Computed values

When BaAlSi (space group P63/mmc) is calculated with r2SCAN meta-GGA, the reflectance (450 nm) is 35 %, the reflectance (550 nm) is 36 %, the reflectance (633 nm) is 37 % and the reflectance (650 nm) is 36 %.
When Sr4MgIn (space group P4/mmm) is calculated with r2SCAN meta-GGA, the reflectance (450 nm) is 41 %, the reflectance (550 nm) is 57 %, the reflectance (633 nm) is 66 % and the reflectance (650 nm) is 68 %.
When TiNiRhPd (space group Pmmm) is calculated with r2SCAN meta-GGA, the reflectance (450 nm) is 67 %, the reflectance (550 nm) is 68 %, the reflectance (633 nm) is 66 % and the reflectance (650 nm) is 66 %.
When CaPd4Si3 (space group P4/mmm) is calculated with r2SCAN meta-GGA, the reflectance (450 nm) is 48 %, the reflectance (550 nm) is 60 %, the reflectance (633 nm) is 66 % and the reflectance (650 nm) is 67 %.
When Bi5O2S5 (space group C2/m) is calculated with r2SCAN meta-GGA, the reflectance (450 nm) is 44 %, the reflectance (550 nm) is 40 %, the reflectance (633 nm) is 37 % and the reflectance (650 nm) is 36 %.
When Sn3AsSe2 (space group C2/c) is calculated with r²SCAN+rVV10, the reflectance (450 nm) is 66 %, the reflectance (550 nm) is 71 %, the reflectance (633 nm) is 65 % and the reflectance (650 nm) is 64 %.
When Sc2RuPt (space group Fm-3m) is calculated with r2SCAN meta-GGA, the reflectance (450 nm) is 36 %, the reflectance (550 nm) is 40 %, the reflectance (633 nm) is 57 % and the reflectance (650 nm) is 60 %.
We ran r²SCAN+rVV10 on KAmS2 (space group R-3m) and found that its reflectance (450 nm) is 18 %, its reflectance (550 nm) is 23 %, its reflectance (633 nm) is 20 % and its reflectance (650 nm) is 20 %.
We ran r²SCAN+rVV10 on Sr2La4Sb3N2 (space group I4/mmm) and found that its reflectance (450 nm) is 38 %, its reflectance (550 nm) is 31 %, its reflectance (633 nm) is 30 % and its reflectance (650 nm) is 30 %.
We ran r2SCAN meta-GGA on Sc3InO (space group Pm-3m) and found that its reflectance (450 nm) is 54 %, its reflectance (550 nm) is 55 %, its reflectance (633 nm) is 46 % and its reflectance (650 nm) is 48 %.
We ran r2SCAN meta-GGA on Zr9O2N4 (space group P-3c1) and found that its reflectance (450 nm) is 41 %, its reflectance (550 nm) is 43 %, its reflectance (633 nm) is 49 % and its reflectance (650 nm) is 50 %.
When MgNbCo2 (space group P4/mmm) is calculated with r2SCAN meta-GGA, the reflectance (450 nm) is 51 %, the reflectance (550 nm) is 50 %, the reflectance (633 nm) is 54 % and the reflectance (650 nm) is 53 %.
When FePd4Au3 (space group P4/mmm) is calculated with r2SCAN meta-GGA, the reflectance (450 nm) is 60 %, the reflectance (550 nm) is 65 %, the reflectance (633 nm) is 67 % and the reflectance (650 nm) is 68 %.
When Y3Bi2Se (space group P-3m1) is calculated with r²SCAN+rVV10, the reflectance (450 nm) is 39 %, the reflectance (550 nm) is 40 %, the reflectance (633 nm) is 38 % and the reflectance (650 nm) is 38 %.
We ran r2SCAN meta-GGA on HfZr2NiRh2Al3 (space group Amm2) and found that its reflectance (450 nm) is 54 %, its reflectance (550 nm) is 60 %, its reflectance (633 nm) is 55 % and its reflectance (650 nm) is 55 %.
We ran r2SCAN meta-GGA on YScAgAu (space group F-43m) and found that its reflectance (450 nm) is 19 %, its reflectance (550 nm) is 46 %, its reflectance (633 nm) is 56 % and its reflectance (650 nm) is 57 %.